GeSi5(100) surface [Imm2, no. 44], H-terminated 5.8 Å slab / DFT (PBE) / electron affinity (EA): 3.4 eV